barium lead manganese oxide (BaPbMn2O6) in P63/mmc was studied in GGA-PBE, where its largest atomic magnetic moment equals 2.27 μ_B, its magnetization equals 0.00 T and its min(E_non-FM) − E_FM equals -132 meV per magnetic atom.